{"formula": "ordered GeS0.5Se0.5", "sg": "Pmc2_1", "xc": "rVV10", "bulk modulus B0 [GPa]": 30}